Computed values

At the HSE06 level, wurtzite-type GaN with strontium substituted on 12.5% and germanium on 12.5% of the cation sites (relaxed lattice parameters and positions (zero stress), one Ga36Sr6Ge6N48 SQS, no configurational averaging) (remark: not checked against measurements) shows a stiffened longitudinal acoustic velocity along c of 7.22 km/s.
According to LDA, wurtzite Al0.83Sc0.17N with Ga on 16.7% of the cation sites (stress-free, one quasi-random Al32Sc8Ga8N48 cell) has a stiffened longitudinal acoustic velocity along c of 9.09 km/s.
According to r²SCAN, wurtzite-type Al0.75Sc0.25N with yttrium substituted on 8.33% of the cation sites ((0001) thin film under +2% biaxial strain, one quasirandom Al32Sc12Y4N48 supercell) (remark: not checked against measurements) has a stiffened longitudinal acoustic velocity along c of 8.46 km/s.
According to PBEsol, wurtzite GaN with Fe on 8.33% of the cation sites (stress-free, one quasi-random Ga44Fe4N48 cell) (remark: not checked against measurements; the gap is narrow, which makes responses unsure) has a stiffened longitudinal acoustic velocity along c of 7.86 km/s.
At the PBEsol level, wurtzite ZnO doped with Si (2.08% of cation sites), charge-compensated by cation vacancies (2.08% of cation sites) (relaxed lattice parameters and positions (zero stress), one Zn46SiO48 SQS, no configurational averaging) (remark: not checked against measurements) shows a stiffened longitudinal acoustic velocity along c of 6.23 km/s.
At the r²SCAN level, wurtzite-type AlN with beryllium substituted on 8.33% and titanium on 8.33% of the cation sites (relaxed lattice parameters and positions (zero stress), one Al40Be4Ti4N48 SQS, no configurational averaging) shows a stiffened longitudinal acoustic velocity along c of 10.41 km/s.
According to r²SCAN, wurtzite-type GaN with lanthanum substituted on 16.7% of the cation sites (relaxed lattice parameters and positions (zero stress), one Ga40La8N48 SQS, no configurational averaging) (remark: not checked against measurements) has a stiffened longitudinal acoustic velocity along c of 6.84 km/s.
At the LDA level, wurtzite AlN doped with Hf (18.8% of cation sites), charge-compensated by cation vacancies (6.25% of cation sites) (relaxed lattice parameters and positions (zero stress), one Al36Hf9N48 SQS, no configurational averaging) shows a stiffened longitudinal acoustic velocity along c of 7.34 km/s.
At the r²SCAN level, wurtzite-type ZnO with magnesium substituted on 33.3% of the cation sites ((0001) thin film under -2% biaxial strain, one quasirandom Zn32Mg16O48 supercell) (remark: not checked against measurements) shows a stiffened longitudinal acoustic velocity along c of 7.30 km/s.
According to r²SCAN, wurtzite-type GaN with indium substituted on 33.3% of the cation sites ((0001) thin film under 0% biaxial strain, one quasirandom Ga32In16N48 supercell) (remark: not checked against measurements) has a stiffened longitudinal acoustic velocity along c of 7.16 km/s.
According to PBEsol, wurtzite-type ZnO substituted with lithium on 8.33% of the cation sites and compensating oxygen vacancies on 4.17% of the oxygen sites (relaxed lattice parameters and positions (zero stress), one Zn44Li4O46 SQS, no configurational averaging) (remark: not checked against measurements) has a stiffened longitudinal acoustic velocity along c of 6.11 km/s.
According to r²SCAN+rVV10, wurtzite-type AlN with neodymium substituted on 25% of the cation sites (relaxed lattice parameters and positions (zero stress), one Al36Nd12N48 SQS, no configurational averaging) has a stiffened longitudinal acoustic velocity along c of 7.87 km/s.
According to LDA, wurtzite-type AlN with scandium substituted on 25% of the cation sites ((0001) thin film under 0% biaxial strain, one quasirandom Al36Sc12N48 supercell) (remark: not checked against measurements) has a stiffened longitudinal acoustic velocity along c of 9.11 km/s.
According to LDA, wurtzite-type AlN with yttrium substituted on 8.33% of the cation sites ((0001) thin film under -1% biaxial strain, one quasirandom Al44Y4N48 supercell) (remark: not checked against measurements) has a stiffened longitudinal acoustic velocity along c of 10.08 km/s.
According to r²SCAN, wurtzite AlN with Zn on 18.8% of the cation sites and compensating vacancies on 6.25% of the N sites (stress-free, one quasi-random Al39Zn9N45 cell) has a stiffened longitudinal acoustic velocity along c of 9.49 km/s.
According to PBEsol, wurtzite GaN with Sc on 50% of the cation sites, with the dopants filling whole columns along c (stress-free, Ga24Sc24N48 cell) (remark: not checked against measurements) has a stiffened longitudinal acoustic velocity along c of 6.65 km/s.
At the LDA level, wurtzite-type AlN substituted with magnesium on 12.5% of the cation sites and compensating nitrogen vacancies on 4.17% of the nitrogen sites (relaxed lattice parameters and positions (zero stress), one Al42Mg6N46 SQS, no configurational averaging) shows a stiffened longitudinal acoustic velocity along c of 10.12 km/s.
According to r²SCAN+rVV10, wurtzite-type GaN with magnesium substituted on 8.33% and niobium on 4.17% of the cation sites (relaxed lattice parameters and positions (zero stress), one Ga42Mg4Nb2N48 SQS, no configurational averaging) (remark: not checked against measurements) has a stiffened longitudinal acoustic velocity along c of 7.88 km/s.
According to r²SCAN+rVV10, wurtzite GaN with Sc on 25% of the cation sites ((0001) film at -2% biaxial strain, one quasi-random Ga36Sc12N48 cell) (remark: not checked against measurements) has a stiffened longitudinal acoustic velocity along c of 7.70 km/s.
At the LDA level, wurtzite-type AlN with scandium substituted on 16.7% of the cation sites ((0001) thin film under +3% biaxial strain, one quasirandom Al40Sc8N48 supercell) (remark: not checked against measurements) shows a stiffened longitudinal acoustic velocity along c of 8.99 km/s.
According to LDA, wurtzite AlN alloyed with Mg at 4.17% of the metal sites and O at 4.17% of the non-metal sites (relaxed lattice parameters and positions (zero stress), one Al46Mg2N46O2 SQS, no configurational averaging) has a stiffened longitudinal acoustic velocity along c of 10.77 km/s.
According to PBEsol, wurtzite-type GaN with lithium substituted on 8.33% and hafnium on 16.7% of the cation sites (relaxed lattice parameters and positions (zero stress), one Ga36Hf8Li4N48 SQS, no configurational averaging) (remark: not checked against measurements) has a stiffened longitudinal acoustic velocity along c of 6.25 km/s.
According to r²SCAN, wurtzite-type AlN with boron substituted on 8.33% of the cation sites ((0001) thin film under -3% biaxial strain, one quasirandom Al44B4N48 supercell) (remark: not checked against measurements) has a stiffened longitudinal acoustic velocity along c of 11.72 km/s.
According to HSE06, wurtzite AlN with Sr on 12.5% of the cation sites and Ti on 12.5% of the cation sites (stress-free, one quasi-random Al36Sr6Ti6N48 cell) has a stiffened longitudinal acoustic velocity along c of 8.96 km/s.
According to r²SCAN+rVV10, wurtzite-type Al0.75Sc0.25N with yttrium substituted on 16.7% of the cation sites ((0001) thin film under +2% biaxial strain, one quasirandom Al28Sc12Y8N48 supercell) (remark: not checked against measurements) has a stiffened longitudinal acoustic velocity along c of 7.94 km/s.
According to r²SCAN, wurtzite-type GaN with calcium substituted on 16.7% and germanium on 16.7% of the cation sites (relaxed lattice parameters and positions (zero stress), one Ga32Ca8Ge8N48 SQS, no configurational averaging) (remark: not checked against measurements) has a stiffened longitudinal acoustic velocity along c of 7.26 km/s.
According to HSE06, wurtzite GaN with Be on 16.7% of the cation sites and Sn on 16.7% of the cation sites (stress-free, one quasi-random Ga32Be8Sn8N48 cell) (remark: not checked against measurements) has a stiffened longitudinal acoustic velocity along c of 7.78 km/s.
According to LDA, wurtzite-type AlN with indium substituted on 12.5% and yttrium on 12.5% of the cation sites (relaxed lattice parameters and positions (zero stress), one Al36In6Y6N48 SQS, no configurational averaging) has a stiffened longitudinal acoustic velocity along c of 8.55 km/s.
At the r²SCAN level, wz-Zn0.67Mg0.33O alloyed with S at an anion fraction of 4.17% (relaxed lattice parameters and positions (zero stress), one Zn32Mg16O46S2 SQS, no configurational averaging) (remark: not checked against measurements) shows a stiffened longitudinal acoustic velocity along c of 6.78 km/s.
According to r²SCAN+rVV10, wurtzite GaN with Er on 50% of the cation sites (stress-free, one quasi-random Ga24Er24N48 cell) (remark: not checked against measurements) has a stiffened longitudinal acoustic velocity along c of 5.18 km/s.
At the LDA level, wurtzite Zn0.67Mg0.33O doped with Sc (4.17% of cation sites), charge-compensated by cation vacancies (2.08% of cation sites) (relaxed lattice parameters and positions (zero stress), one Zn29Mg16Sc2O48 SQS, no configurational averaging) (remark: not checked against measurements) shows a stiffened longitudinal acoustic velocity along c of 6.54 km/s.
According to LDA, wurtzite-type AlN with boron substituted on 8.33% and yttrium on 8.33% of the cation sites (relaxed lattice parameters and positions (zero stress), one Al40B4Y4N48 SQS, no configurational averaging) has a stiffened longitudinal acoustic velocity along c of 9.97 km/s.